Calculations on AuBa2Pd3Sn4 (space group No. 115) with r²SCAN yield a lattice constant a of 4.782 Å and a lattice constant c of 10.88 Å.